With r2SCAN+U+rVV10, we obtain for Tl4BaCu3O6 (space group No. 12) (remark: the magnetic order is undecided) a maximum magnetic moment on an individual atom of 0.59 Bohr magnetons, a Js of 0.00 T and a magnetic energy difference ΔE = E_other − EFM (lowest-energy other order) of -117 meV per magnetic atom.
Calculations on MnGa3 (space group No. 136) with DFT (r2SCAN) yield a maximum magnetic moment on an individual atom of 2.08 Bohr magnetons, a Js of 0.00 T, an absolute value of the spin polarization at EF of 0.00 % and a magnetic energy difference ΔE = E_other − EFM (lowest-energy other order) of -39 meV per magnetic atom.
With DFT (r2SCAN), we obtain for BaLaO2 (space group P21/m) a maximum magnetic moment on an individual atom of 0.10 Bohr magnetons, a Js of 0.00 T and an absolute value of the spin polarization at EF of 0.00 %.
With r2SCANh, we obtain for NaCu3Mg2Ru2O12 (space group No. 201) a maximum magnetic moment on an individual atom of 1.47 Bohr magnetons, a Js of 0.00 T and a magnetic energy difference ΔE = E_other − EFM (lowest-energy other order) of -38 meV per magnetic atom.
Calculations on KNiO2 (space group No. 12) with r2SCANh (remark: the magnetic order is undecided) yield a maximum magnetic moment on an individual atom of 0.78 Bohr magnetons, a Js of 0.00 T and a magnetic energy difference ΔE = E_other − EFM (lowest-energy other order) of 0.0 meV per magnetic atom.
Calculations on Mn2PtAl (space group No. 139) with DFT (r2SCAN) yield a maximum magnetic moment on an individual atom of 3.73 Bohr magnetons, a Js of 0.00 T, an absolute value of the spin polarization at EF of 0.00 % and a magnetic energy difference ΔE = E_other − EFM (lowest-energy other order) of -76 meV per magnetic atom.
With HSE06+D3, we obtain for V3As2Se3 (space group No. 11) (remark: the magnetic order is undecided) a maximum magnetic moment on an individual atom of 2.16 Bohr magnetons, a Js of 0.00 T and a magnetic energy difference ΔE = E_other − EFM (lowest-energy other order) of -46 meV per magnetic atom.
With DFT (r2SCAN), we obtain for SrTiInSi2 (space group No. 11) a maximum magnetic moment on an individual atom of 0.36 Bohr magnetons, a Js of 0.00 T, an absolute value of the spin polarization at EF of 0.00 % and a magnetic energy difference ΔE = E_other − EFM (lowest-energy other order) of -6 meV per magnetic atom.
Calculations on CaNi3Se4 (space group No. 12) with DFT (r2SCAN) yield a maximum magnetic moment on an individual atom of 1.28 Bohr magnetons, a Js of 0.00 T and an absolute value of the spin polarization at EF of 0.00 %.
With r2SCAN+U, we obtain for Cu3FeSc3RhO9 (space group No. 156) (remark: the magnetic order is undecided) a maximum magnetic moment on an individual atom of 3.81 Bohr magnetons, a Js of 0.09 T and a magnetic energy difference ΔE = E_other − EFM (lowest-energy other order) of -263.6 meV per magnetic atom.
With r2SCAN+U, we obtain for Cs4Li2Cu4CoAlF24 (space group No. 10) (remark: the magnetic order is undecided) a maximum magnetic moment on an individual atom of 3.06 Bohr magnetons, a Js of 0.09 T and a magnetic energy difference ΔE = E_other − EFM (lowest-energy other order) of -59 meV per magnetic atom.
With r2SCAN+U, we obtain for Cr(BF4)F (space group No. 15) (remark: the magnetic order is undecided) a maximum magnetic moment on an individual atom of 3.10 Bohr magnetons, a Js of 0.49 T and a magnetic energy difference ΔE = E_other − EFM (lowest-energy other order) of 0.0 meV per magnetic atom.
With r2SCAN+U+rVV10, we obtain for CoSbF6 (space group No. 2) a maximum magnetic moment on an individual atom of 2.61 Bohr magnetons, a Js of 0.00 T and a magnetic energy difference ΔE = E_other − EFM (lowest-energy other order) of -4 meV per magnetic atom.
With DFT (r2SCAN), we obtain for BaN2 (space group No. 139) a maximum magnetic moment on an individual atom of 0.24 Bohr magnetons, a Js of 0.00 T, an absolute value of the spin polarization at EF of 0.00 % and a magnetic energy difference ΔE = E_other − EFM (lowest-energy other order) of -57.4 meV per magnetic atom.
With DFT (r2SCAN), we obtain for Sr7Tc8O24 (space group No. 115) a maximum magnetic moment on an individual atom of 1.27 Bohr magnetons, a Js of 0.00 T, an absolute value of the spin polarization at EF of 0.00 % and a magnetic energy difference ΔE = E_other − EFM (lowest-energy other order) of -332 meV per magnetic atom.
With DFT (r2SCAN), we obtain for LiY (space group No. 12) (remark: the magnetic order is undecided) a maximum magnetic moment on an individual atom of 0.42 Bohr magnetons, a Js of 0.00 T, an absolute value of the spin polarization at EF of 0.00 % and a magnetic energy difference ΔE = E_other − EFM (lowest-energy other order) of -3 meV per magnetic atom.